Formula, Space group, Method, Result
Al3InGa4As8, R3m, GFN1-xTB (tight binding), modulus of rigidity (Hill average) 24.43 GPa; polycrystalline Young's modulus (Hill) 64.25 GPa; single-crystal elastic constant C11 97.21 GPa; single-crystal elastic constant C12 46.49 GPa; single-crystal elastic constant C13 34.02 GPa; single-crystal elastic constant C33 98.63 GPa
ordered Sn0.5Ge0.5Se0.5Te0.5, No. 160, DFT (PBEsol), modulus of rigidity (Hill average) 29.77 GPa; polycrystalline Young's modulus (Hill) 73.06 GPa; single-crystal elastic constant C11 96.16 GPa; single-crystal elastic constant C12 22.28 GPa; single-crystal elastic constant C13 29.66 GPa
CaSn3Se2S2, No. 123, DFT (r2SCAN), modulus of rigidity (Hill average) 31.00 GPa; polycrystalline Young's modulus (Hill) 78.48 GPa; highest zone-center phonon frequency of the computed cell 200.6 cm^-1
AlIn5P2As3Sb, Cm, PET-MAD-S 1.6 (machine-learned potential), "modulus of rigidity (Hill average) 27.96 GPa; polycrystalline Young's modulus (Hill) 72.18 GPa; highest zone-center phonon frequency of the computed cell 357.9 cm^-1; energy of mixing ΔE_mix (reference states: In6P2As3Sb and Al6P2As3Sb, both in space group Cm) 13.43 meV/atom; isotropic Poisson ratio (VRH) 0.291; Vickers hardness predicted by an empirical model 4.222 GPa"